CsAuSe (Cmcm), uniaxial strain ε = +3.6% along [100]; MACE-MPA-0 (machine-learned potential); energy relative to the unstrained cell: 3.373 meV/atom; uniaxial stress, positive in tension: 0.711 GPa
TiTaNbN3 (C2/m); PET-MAD-S 1.6 (machine-learned potential); highest zone-centre vibration of the computed cell: 594.0 cm⁻¹; energy relative to the Imm2 order: -0.935 meV/atom
rock-salt PbTe (Fm-3m), -2.4% uniaxial strain along [001]; DFT (PBEsol); energy relative to the unstrained cell: 8.610 meV/atom; uniaxial stress, positive in tension: -3.561 GPa
Ru2PS2Br (P21), biaxial ε∥ = +1.5%, (001) plane; DFT (PBEsol) (remark: doubtful: the average over energy may be far from the value at the Fermi level itself, and can even change the other way); density of states within about 0.4 eV of the Fermi level: 0.224 states/eV per atom
ScYN2 (C2/m); DFT (LDA); density: 5.377 g/cm³; mean distance to the nearest neighbour: 2.269 Å; lattice constant a: 10.87 Å; lattice constant b: 3.280 Å; lattice constant c: 5.697 Å; β of the conventional cell: 100.1 °
Tl2Cr2As2O7 (P1); PBE+U; formation energy: -1.60 eV/atom
ScIn2GaO6 (R3); DFT (LDA); electron effective mass: 0.28 m_e
Ge4SSe2Te (Pm); rSCAN (remark: doubtful); electron effective mass: 0.25 m_e